DFT results

low-cristobalite SiO2(101) (single-silanol coverage: 4.9 nm⁻²), band of the Zr-O stretch of OH bonded to Zr (the higher in wavenumber of 2 such; one mode per cell) at the reacting site before the step Zr-O-H* + Hf(NMe2)4 → Zr-O-Hf(NMe2)3* + HNMe2 (earlier: ZrCl4 binds at O-H and loses Cl as HCl, then H2O replaces the grafted group's Cl with OH, releasing HCl (three times)), 1.6 nm² surface cell by GGA-PBEsol (remark: not checked against measurements; less sure, as it couples to atoms that were held; rough, from few k-points) -> infrared intensity (per cell, summed over both in-plane directions) 230 km/mol